Calculated properties

hydroxylated MgO(111), with 13.1 bridging OH per nm², recoil ejection of Mg from the surface, kick along the outward normal to the Mg atom, which has 6 Mg-O bonds to the surface and lies 2.02 Å below the highest atom, 0.91 nm² cell at 0 K, one trajectory after a recoil of 22.13 eV | r2SCAN molecular dynamics | maximum restoring force on the Mg atom: 5.80 eV/Å | upward displacement of the Mg atom at maximum force: 0.72 Å | polar ejection angle θ as the Mg clears the surface: 0 ° | parallel kinetic energy E∥ of Mg on clearing the surface: 0.00 eV | substrate kinetic energy as the magnesium atom escapes from the surface: 2.59 eV | Δr_max of the slab atoms as the ejected Mg comes clear: 1.82 Å